DFT results

Task: estimate the DFT-r2SCAN result for Ba$_3$(Te$_2$O$_5$)(TeO$_3$)Br$_2$ [No. 62].
Answer: n(Br 4p) per atom summed over filled states 5.7, bromine 4p band centre (filled states only, valence band top at zero) -0.88 eV, n(O 2p) per atom summed over filled states 5.1 and oxygen 2p band centre (filled states only, valence band top at zero) -2.06 eV

Task: estimate the r2SCAN+rVV10 result for TlIrBr$_6$ [No. 12].
Answer: n(Tl 6s) per atom summed over filled states 1.3, thallium 6s band centre (filled states only, valence band top at zero) -5.81 eV, n(Tl 6p) per atom summed over filled states 1.3, n(Ir 5d) per atom summed over filled states 7.6, iridium 5d band centre (filled states only, valence band top at zero) -2.45 eV and n(Br 4p) per atom summed over filled states 5.2

Q: What does DFT-r2SCAN give for Hf$_4$GaC$_2$ [No. 63]?
A: The n(Hf 5d) per atom summed over filled states is 2.9, the occupied Hf 5d band center relative to the Fermi level is -2.67 eV, the n(Ga 4s) per atom summed over filled states is 1.1, the occupied Ga 4s band center relative to the Fermi level is -6.84 eV, the n(Ga 4p) per atom summed over filled states is 2.5 and the occupied Ga 4p band center relative to the Fermi level is -2.32 eV.

Q: What does DFT-r2SCAN give for Er$_2$SiO$_4$S [No. 64]?
A: The n(S 3p) per atom summed over filled states is 4.8 and the sulfur 3p band centre (filled states only, valence band top at zero) is -1.96 eV.

Q: What does DFT-r2SCAN give for Ta$_2$Ru$_5$GaB$_2$ [No. 127]?
A: The n(Ta 5d) per atom summed over filled states is 3.7, the occupied Ta 5d band center relative to the Fermi level is -3.03 eV, the n(Ru 4d) per atom summed over filled states is 7.3, the occupied Ru 4d band center relative to the Fermi level is -2.96 eV, the n(Ga 4s) per atom summed over filled states is 1.0 and the occupied Ga 4s band center relative to the Fermi level is -7.51 eV.

Task: estimate the DFT-r2SCAN result for NiIr$_4$In$_5$ [No. 123].
Answer: n(In 5p) per atom summed over filled states 2.1 and occupied In 5p band center relative to the Fermi level -4.56 eV

Task: estimate the DFT-r2SCAN result for langasite-type La$_3$Ga$_5$SnO$_{14}$.
Answer: n(Ga 4p) per atom summed over filled states 0.8, gallium 4p band centre (filled states only, valence band top at zero) -2.84 eV, n(Sn 5s) per atom summed over filled states 0.6, tin 5s band centre (filled states only, valence band top at zero) -5.81 eV, n(Sn 5p) per atom summed over filled states 0.9 and tin 5p band centre (filled states only, valence band top at zero) -3.21 eV

Task: estimate the r2SCAN+rVV10 result for (C$_6$H$_8$N$_2$)(C$_6$Br$_2$F$_4$) [No. 2].
Answer: n(Br 4p) per atom summed over filled states 4.9, bromine 4p band centre (filled states only, valence band top at zero) -2.32 eV, n(F 2p) per atom summed over filled states 5.2 and fluorine 2p band centre (filled states only, valence band top at zero) -6.08 eV

Task: estimate the DFT-r2SCAN result for Ba2Rh2Ir3B4 [Fmmm].
Answer: n(Ba 5p) per atom summed over filled states 5.9, occupied Ba 5p band center relative to the Fermi level -12.89 eV, n(Rh 4d) per atom summed over filled states 8.3, occupied Rh 4d band center relative to the Fermi level -2.66 eV, n(Ir 5d) per atom summed over filled states 7.9 and occupied Ir 5d band center relative to the Fermi level -3.15 eV

Task: estimate the DFT-r2SCAN result for AgRhF$_5$ [No. 15].
Answer: n(Ag 4d) per atom summed over filled states 9.7, silver 4d band centre (filled states only, valence band top at zero) -1.18 eV, n(Rh 4d) per atom summed over filled states 6.7, rhodium 4d band centre (filled states only, valence band top at zero) -3.28 eV, n(F 2p) per atom summed over filled states 5.5 and fluorine 2p band centre (filled states only, valence band top at zero) -4.33 eV

Q: What does r2SCAN+U give for UMo2O8 [Pban]?
A: The n(U 6d) per atom summed over filled states is 1.5, the uranium 6d band centre (filled states only, valence band top at zero) is -4.77 eV, the n(U 5f) per atom summed over filled states is 2.5, the uranium 5f band centre (filled states only, valence band top at zero) is -2.34 eV, the n(Mo 4d) per atom summed over filled states is 3.4 and the molybdenum 4d band centre (filled states only, valence band top at zero) is -5.48 eV.

Task: estimate the DFT-r2SCAN result for NaGdMgWO$_6$ [No. 4].
Answer: n(Gd 5d) per atom summed over filled states 1.2, gadolinium 5d band centre (filled states only, valence band top at zero) -2.45 eV, n(Gd 4f) per atom summed over filled states 7.1, gadolinium 4f band centre (filled states only, valence band top at zero) -2.02 eV, n(W 5d) per atom summed over filled states 3.0 and tungsten 5d band centre (filled states only, valence band top at zero) -4.13 eV

Q: What does DFT-r2SCAN give for Fe$_6$IrGe [No. 166]?
A: The n(Ge 4p) per atom summed over filled states is 3.4 and the occupied Ge 4p band center relative to the Fermi level is -4.62 eV.

Q: What does DFT-r2SCAN give for Ba2EuPaO6 [P21/c]?
A: The n(Ba 5p) per atom summed over filled states is 5.9, the barium 5p band centre (filled states only, valence band top at zero) is -11.40 eV, the n(Eu 5d) per atom summed over filled states is 1.3, the europium 5d band centre (filled states only, valence band top at zero) is -2.76 eV, the n(Eu 4f) per atom summed over filled states is 6.2 and the europium 4f band centre (filled states only, valence band top at zero) is -0.91 eV.

Task: estimate the DFT-r2SCAN result for MnPd6Pt [Fm-3m].
Answer: n(Mn 3d) per atom summed over filled states 5.4, occupied Mn 3d band center relative to the Fermi level -3.02 eV, n(Pd 4d) per atom summed over filled states 9.3, occupied Pd 4d band center relative to the Fermi level -2.71 eV, n(Pt 5d) per atom summed over filled states 9.0 and occupied Pt 5d band center relative to the Fermi level -3.05 eV

Task: estimate the r2SCAN+rVV10 result for C$_{13}$H$_{10}$N$_4$O [No. 2].
Answer: n(C 2p) per atom summed over filled states 2.6, carbon 2p band centre (filled states only, valence band top at zero) -5.26 eV, n(H 1s) per atom summed over filled states 0.7, hydrogen 1s band centre (filled states only, valence band top at zero) -5.78 eV, n(O 2p) per atom summed over filled states 4.6 and oxygen 2p band centre (filled states only, valence band top at zero) -3.18 eV

Q: What does DFT-r2SCAN give for Zr6Ni7Al16 [Fm-3m]?
A: The n(Zr 4d) per atom summed over filled states is 3.2, the occupied Zr 4d band center relative to the Fermi level is -1.77 eV, the n(Ni 3d) per atom summed over filled states is 8.9, the occupied Ni 3d band center relative to the Fermi level is -2.39 eV, the n(Al 3p) per atom summed over filled states is 2.3 and the occupied Al 3p band center relative to the Fermi level is -3.75 eV.

Task: estimate the DFT-r2SCAN result for Ca8Pt2In [C2/m].
Answer: n(Pt 5d) per atom summed over filled states 9.5, occupied Pt 5d band center relative to the Fermi level -3.10 eV, n(In 5s) per atom summed over filled states 1.7, occupied In 5s band center relative to the Fermi level -5.11 eV, n(In 5p) per atom summed over filled states 3.7 and occupied In 5p band center relative to the Fermi level -1.12 eV

Q: What does r2SCAN+rVV10 give for Rb$_2$VTe$_3$ [No. 2]?
A: The n(Te 5p) per atom summed over filled states is 4.7 and the tellurium 5p band centre (filled states only, valence band top at zero) is -1.79 eV.

Task: estimate the r2SCAN+rVV10 result for KNaBeI$_4$ [No. 11].
Answer: n(K 3p) per atom summed over filled states 6.0, potassium 3p band centre (filled states only, valence band top at zero) -13.13 eV, n(I 5p) per atom summed over filled states 5.4 and iodine 5p band centre (filled states only, valence band top at zero) -1.43 eV

Q: What does DFT-r2SCAN give for Ir$_2$SnSi$_2$ [No. 139]?
A: The n(Si 3p) per atom summed over filled states is 2.6 and the occupied Si 3p band center relative to the Fermi level is -5.86 eV.

Task: estimate the r2SCAN+rVV10 result for Fr$_5$CuO$_2$Te [No. 123].
Answer: n(Te 5p) per atom summed over filled states 5.3 and tellurium 5p band centre (filled states only, valence band top at zero) -1.71 eV

Task: estimate the r2SCAN+U result for FeTcF6 [P-1].
Answer: n(Fe 3d) per atom summed over filled states 6.1, iron 3d band centre (filled states only, valence band top at zero) -3.36 eV, n(Tc 4d) per atom summed over filled states 4.5, technetium 4d band centre (filled states only, valence band top at zero) -4.38 eV, n(F 2p) per atom summed over filled states 5.6 and fluorine 2p band centre (filled states only, valence band top at zero) -5.49 eV

Task: estimate the DFT-r2SCAN result for HfTiPdAu [No. 99].
Answer: n(Au 5d) per atom summed over filled states 9.6 and occupied Au 5d band center relative to the Fermi level -5.14 eV

Q: What does DFT-r2SCAN give for Ba$_6$PtAu$_2$P [No. 146]?
A: The n(Ba 5p) per atom summed over filled states is 6.0, the occupied Ba 5p band center relative to the Fermi level is -14.20 eV, the n(Pt 5d) per atom summed over filled states is 9.6, the occupied Pt 5d band center relative to the Fermi level is -2.80 eV, the n(Au 5d) per atom summed over filled states is 9.9 and the occupied Au 5d band center relative to the Fermi level is -4.67 eV.

Q: What does DFT-r2SCAN give for sibirskite (CaBO$_2$(OH))?
A: The n(H 1s) per atom summed over filled states is 0.4, the hydrogen 1s band centre (filled states only, valence band top at zero) is -6.51 eV, the n(B 2p) per atom summed over filled states is 1.1, the boron 2p band centre (filled states only, valence band top at zero) is -3.93 eV, the n(O 2p) per atom summed over filled states is 5.1 and the oxygen 2p band centre (filled states only, valence band top at zero) is -2.46 eV.

Task: estimate the DFT-r2SCAN result for LaIrBN [P4/nmm].
Answer: n(La 5d) per atom summed over filled states 1.6, occupied La 5d band center relative to the Fermi level -3.39 eV, n(La 4f) per atom summed over filled states 0.2, occupied La 4f band center relative to the Fermi level -2.64 eV, n(Ir 5d) per atom summed over filled states 7.9 and occupied Ir 5d band center relative to the Fermi level -3.20 eV

Q: What does DFT-r2SCAN give for Ca2OsH6 [Fm-3m]?
A: The n(Os 5d) per atom summed over filled states is 7.6, the osmium 5d band centre (filled states only, valence band top at zero) is -1.04 eV, the n(H 1s) per atom summed over filled states is 1.3 and the hydrogen 1s band centre (filled states only, valence band top at zero) is -3.15 eV.

Q: What does DFT-r2SCAN give for MgRuRhGe [No. 216]?
A: The n(Ge 4p) per atom summed over filled states is 2.9 and the occupied Ge 4p band center relative to the Fermi level is -4.27 eV.

Q: What does DFT-r2SCAN give for Ba$_2$NiSn$_6$ [No. 164]?
A: The n(Ba 5p) per atom summed over filled states is 6.0, the occupied Ba 5p band center relative to the Fermi level is -14.13 eV, the n(Ni 3d) per atom summed over filled states is 9.0, the occupied Ni 3d band center relative to the Fermi level is -1.94 eV, the n(Sn 5s) per atom summed over filled states is 1.6 and the occupied Sn 5s band center relative to the Fermi level is -6.95 eV.

Task: estimate the r2SCAN+U result for Mn$_2$Ti$_3$O$_8$ [No. 12].
Answer: n(Mn 3d) per atom summed over filled states 5.1, manganese 3d band centre (filled states only, valence band top at zero) -2.34 eV, n(Ti 3d) per atom summed over filled states 1.9, titanium 3d band centre (filled states only, valence band top at zero) -4.24 eV, n(O 2p) per atom summed over filled states 5.0 and oxygen 2p band centre (filled states only, valence band top at zero) -3.52 eV

Q: What does DFT-r2SCAN give for Pd5Cu2Sn [I4/mmm]?
A: The n(Sn 5p) per atom summed over filled states is 2.6 and the occupied Sn 5p band center relative to the Fermi level is -4.43 eV.